DFT results

Within r2SCAN with half a core hole, an O atom (neighbours Zn at 2.05 Å (which has 5 O), In at 2.18 Å (5 O), In at 2.21 Å (6 O), In at 2.31 Å (6 O)) in amorphous InGaZnO4 of low density (4.75 g/cm³) (defect-free, quenched sample 1, rearranged to a lower form, 1 eV broadening, energy scale calibrated to ZnO's measured peak) (remark: not checked against measurements; a learned potential made the glass) is found to have a peak cross-section of the O K-edge absorption (1st of 2 peaks) of 1.51 Mb and a peak cross-section of the O K-edge absorption (2nd of 2 peaks) of 0.90 Mb.